Calculated properties

crystal; system; method; restoring force on the GeH2 group at t = 14.8 fs [eV/Å]; restoring force on the GeH2 group at t = 29.8 fs [eV/Å]; restoring force on the GeH2 group at t = 49.3 fs [eV/Å]; restoring force on the GeH2 group at t = 80.8 fs [eV/Å]; restoring force on the GeH2 group at t = 137.8 fs [eV/Å]; restoring force on the GeH2 group at t = 223.3 fs [eV/Å]
slab of Si0.5Ge0.5(100)-(2×1) with each dimer atom capped by a single H and HF subsequently added at an areal density of 2.4 nm⁻²; recoil ejection of GeH2 from the surface, kick along the outward normal to the group GeH2 as a whole, which has 1 Ge-Si and 1 Ge-Ge bonds to the surface and whose Ge lies 2.98 Å below the highest atom, 1.22 nm² cell at 0 K, one trajectory after a recoil of 5.64 eV; r2SCAN molecular dynamics; 2.78; 3.30; 3.05; 1.20; 0.48; 0.03